Computed values

Ag in the symmetric tilt Σ3(112)/[1-10] GB of fcc Rh, substituting on the most compressed Rh site, one solute atom per 0.71 nm² / r2SCAN meta-GGA (remark: this method missed its lab check) / segregation energy relative to a substitutional site in bulk Rh (negative = favorable segregation) 0.05 eV